Formula & Functional & Remark & Result \\
\hline
In$_{0.1875}$Al$_{0.5625}$Ga$_{0.25}$As/In$_{x}$Al$_{1-x}$P (x = 0.6875), pseudomorphic on In$_{0.6875}$Al$_{0.3125}$P(001) & HSE06+SOC & - & CBO (In$_{0.6875}$Al$_{0.3125}$P − In$_{0.1875}$Al$_{0.5625}$Ga$_{0.25}$As) -0.016 eV; VBO (In$_{0.1875}$Al$_{0.5625}$Ga$_{0.25}$As − In$_{0.6875}$Al$_{0.3125}$P) 0.327 eV; theoretical energy gap of In$_{0.1875}$Al$_{0.5625}$Ga$_{0.25}$As 1.790 eV; theoretical energy gap of In$_{0.6875}$Al$_{0.3125}$P 2.101 eV \\
AuPb$_{3}$/GaAs (001) interface & r²SCAN & - & interfacial energy 0.58 J/m^2 \\
Fm-3m Co2MnGe(111) on F-43m BN(110) & r²SCAN+rVV10 with HSE06 band edges & this method failed a lab check: a barrier's change between two metals on one substrate & n-type Schottky barrier height 2.96 eV; p-type Schottky barrier height 2.83 eV \\
Pt$_{3}$Sn (111) coating on MnP-type PtSi (011) & r²SCAN+rVV10 & - & interfacial distance 1.69 Å \\
MgS0.5Se0.5/Hg0.125Mg0.875Se on InP(001) & HSE06+SOC & - & CBO (Hg$_{0.125}$Mg$_{0.875}$Se − MgS$_{0.5}$Se$_{0.5}$) -0.682 eV; VBO (MgS$_{0.5}$Se$_{0.5}$ − Hg$_{0.125}$Mg$_{0.875}$Se) -0.476 eV; theoretical energy gap of MgS$_{0.5}$Se$_{0.5}$ 3.788 eV; theoretical energy gap of Hg$_{0.125}$Mg$_{0.875}$Se 2.630 eV \\
ZnTe (110)/PbTe (100) interface & r²SCAN+rVV10 & - & work of separation W$_{sep}$ 0.25 J/m^2; closest atomic contact across the interface 2.73 Å; interfacial dipole 0.40 eV \\
Mo$_{2}$N (001) on a CuAlTe$_{2}$ (001) substrate & r²SCAN+rVV10 with HSE06 band edges & this method failed a lab check: a barrier's change between two metals on one substrate & n-type Schottky barrier height 1.86 eV; p-type Schottky barrier height 0.25 eV \\
β-(Al$_{x}$Ga$_{1-x}$)$_{2}$O$_{3}$ (x = 0.375)/β-(Al$_{x}$Ga$_{1-x}$)$_{2}$O$_{3}$ (x = 0.125), pseudomorphic on β-Al$_{0.25}$In$_{0.25}$Ga$_{1.5}$O$_{3}$(010) & a dielectric-dependent hybrid+SOC & - & CBO (β-Al$_{0.25}$Ga$_{1.75}$O$_{3}$ − β-Al$_{0.75}$Ga$_{1.25}$O$_{3}$) -0.505 eV; theoretical energy gap of β-Al$_{0.75}$Ga$_{1.25}$O$_{3}$ 5.647 eV; theoretical energy gap of β-Al$_{0.25}$Ga$_{1.75}$O$_{3}$ 5.118 eV \\
LaSn$_{3}$/diamond (001) interface & r²SCAN with HSE06 band edges & this method failed its lab check & n-type Schottky barrier height 4.34 eV; p-type Schottky barrier height 0.95 eV \\
TiS$_{2}$ (0001)/CaPdF$_{6}$ (01$\bar{1}$2) stack & r²SCAN+rVV10 with HSE06 band edges & - & VBO (TiS$_{2}$ − CaPdF$_{6}$) 3.61 eV; CBO (TiS$_{2}$ − CaPdF$_{6}$) -0.21 eV \\
SrTl (110) on a LiB$_{3}$O$_{5}$ (100) substrate & r²SCAN+rVV10 with HSE06 band edges & this method failed a lab check: a barrier's change between two metals on one substrate & n-type Schottky barrier height 2.67 eV; p-type Schottky barrier height 5.75 eV \\
ZnGeP$_{2}$ (110)/GeF$_{2}$ (100) stack & r²SCAN+rVV10 with HSE06 band edges & - & VBO (ZnGeP$_{2}$ − GeF$_{2}$) 1.72 eV; CBO (ZnGeP$_{2}$ − GeF$_{2}$) -1.55 eV \\
Pd (110) on a Sc$_{2}$Se$_{3}$ (001) substrate & r²SCAN+rVV10 with HSE06 band edges & this method failed a lab check: a barrier's change between two metals on one substrate & n-type Schottky barrier height 0.43 eV; p-type Schottky barrier height 0.82 eV \\
V$_{3}$Pd/AlGaN$_{2}$ (10$\bar{1}$0) interface & r²SCAN & - & interfacial energy -0.57 J/m^2 \\
VS$_{2}$ contact to monolayer HfS$_{2}$ & r²SCAN+rVV10 & - & unrelaxed work of adhesion 0.264 J/m^2; interlayer distance 3.288 Å; contact work function 5.682 eV; vacuum level shift on adding the 2D layer -0.058 eV \\
F-43m NbFeSb(110) on P2/c MgWO4(110) & r²SCAN+rVV10 & - & work of separation W$_{sep}$ 1.16 J/m^2; closest atomic contact across the interface 2.04 Å; interfacial dipole 0.01 eV \\